Calculated properties

Task: estimate the r2SCAN+rVV10 result for the reaction NH2* + PhSH → SPh* + NH3 (PhSH = benzenethiol) on NH2/NH-terminated amorphous Si3N4 (4.3 NH2/nm², 4.3 NH/nm²) (slab cell with a surface area of 1.16 nm²) (remark: its edge-sharing tetrahedra may be unusually reactive; one patch of a glass that a learned potential made; the slab has a lower form).
Answer: length of the Si-S bond created by the reaction, measured in the product 2.17 Å